Simulation summary

- free-standing Hf0.5Zr0.5O2 slab (parent phase: monoclinic P21/c, orientation: (001), cation layers: 6), 2×1 cell with Hf and Zr in alternating planes, unpassivated surfaces, 2 Y replacing Hf and 1 O vacancy per 53-Å² cell, dopants centrally placed: LDA on r2SCAN+rVV10 geometries (remark: not checked against measurements) energy to dissolve bixbyite Y2O3 in the host and precipitate monoclinic HfO2 0.471 eV per Y